DFT results

| formula | symmetry | case | theory | remark | result |
|---|---|---|---|---|---|
| tetragonal Sc4Ni5Zn | P4/mmm, No. 123 | (110) facet, t_film = 8.8 Å | HSE | doubtful: it includes the strain energy of another functional's geometry | E_surf 1.29 J/m2 |
| tetragonal TiNbO4 | I41md, No. 109 | (110) facet, t_film = 9.4 Å | r²SCAN | - | conduction band minimum below the vacuum level 4.56 eV |
| MgZn2Hg2S3Se2 | C2 | - | N12 | - | theoretical bandgap 0.91 eV |
| cubic TiNbMnRu | F-43m, No. 216 | - | PET-OMat-S (machine-learned potential) | - | formation energy -0.38 eV per atom |
| B2 YbIr | - | (110) facet, t_film = 6.9 Å | r²SCAN | doubtful | D(E) averaged from about 0.2 eV below to about 0.2 eV above EF 4.059 states/eV per atom |
| BaMg2 | P63/mmc | (10-10) surface, 5.7 Å film | r²SCAN | - | work function 2.37 eV |
| orthorhombic Sr2Cu2Zn | Immm, No. 71 | (100) facet, t_film = 8.5 Å | LDA | - | D(E) averaged from about 0.2 eV below to about 0.2 eV above EF 0.634 states/eV per atom |
| K2HfTaO6 | Fm-3m | neutral K vacancy, 40-atom cell, from the pure elements | GGA-PBEsol | - | ΔEf 4.73 eV |
| YBiO4 | P2/c | S substituting for O (next to 1 Bi and 2 Y), 1 in 16 | GGA-PBEsol | - | theoretical width of the largest electronic gap close to EF 2.550 eV; theoretical energy gap between occupied and unoccupied states 0.347 eV |
| cubic NaPb4B3N6 | Im-3m, No. 229 | - | PET-OMAD-S (machine-learned potential) | - | polycrystalline shear modulus in the Voigt-Reuss-Hill approximation 50.34 GPa; VRH Young's modulus 123.9 GPa; elastic constant C11 168.7 GPa; elastic constant C12 30.52 GPa; elastic constant C44 40.66 GPa; maximum phonon frequency at Γ (simulation cell) 1636 1/cm |
| Cs2NiCl5 | I4mm | - | SOGGA | - | formation energy -1.32 eV per atom |
| In3S4 | I41/amd | Ga substituting for In (6-fold site), 1 in 12 | PBEsol+D3(BJ) | - | D(E) averaged from about 0.4 eV below to about 0.4 eV above EF 0.312 states/eV per atom |
| LaIrAl2 | R3m | (11-20) surface, 6.5 Å film | vdW-DF3-opt2 | - | theoretical bandgap 0.00 eV |
| ZrPtGe | Pnma | (010) surface, 5.9 Å film | r²SCAN | - | theoretical bandgap 0.00 eV |
| tetragonal Ta2NiPd11Al2 | I4/mmm, No. 139 | - | EAM (force field) | - | incompressibility 154 GPa |
| orthorhombic Zr3RuO | Cmcm, No. 63 | (110) facet, t_film = 6.3 Å | r²SCAN | - | E_surf 1.82 J/m2 |
| tetragonal SrCu2As2 | P4/nmm, No. 129 | (100) facet, t_film = 4.2 Å | HSE12s | - | D(E) averaged from about 0.2 eV below to about 0.2 eV above EF 0.329 states/eV per atom |
| rhombohedral Pt2Ag3 | R-3m, No. 166 | (10-11) facet, t_film = 9.6 Å | HSE | - | theoretical bandgap 0.00 eV |
| RbMgAgTe2 | - | (100)-oriented film, slab thickness of about 9 Å | N12-SX | - | theoretical minimum direct band gap 2.190 eV |
| Ni2AgIn2 | P-3m1 | - | GGA-PBEsol | - | D(E) averaged from about 0.2 eV below to about 0.2 eV above EF 0.530 states/eV per atom; polycrystalline shear modulus in the Voigt-Reuss-Hill approximation 36.99 GPa; VRH Young's modulus 100.2 GPa; elastic constant C11 164.3 GPa; elastic constant C12 107.2 GPa; elastic constant C13 68.22 GPa |
| tetragonal Fe4Co3Pd | I4/mmm, No. 139 | (100) facet, t_film = 9.6 Å | r²SCAN | - | work function 4.78 eV |
| Zr2PtS6 | P-3m1 | Bi substituting for Pt, 1 in 4 | MACE-MPA-0+D3(BJ) (machine-learned potential) | - | energy of substitution 0.91 eV |
| tetragonal Ni4Cu3Zn | I4/mmm, No. 139 | (100) facet, t_film = 4.0 Å | HISS | - | net magnetic moment μ 0.48 μ_B/atom |
| trigonal LaNi4B | P-31m, No. 162 | Al_B defect, sublattice concentration 1/6 | GGA-PBEsol | - | D(E) averaged from about 0.4 eV below to about 0.4 eV above EF 0.599 states/eV per atom |